1. Ag2SnTe3 (space group Cmc21), (100) surface, 13.5 Å film: DFT (PBEsol) surface energy 0.19 J/m²
2. Co₄Pt₂Cu intermetallic (space group R3̄m), (112̄0) facet, 3.9 Å thick film: optB88-vdW (remark: doubtful: it includes the strain energy of another functional's geometry) surface energy 2.40 J/m²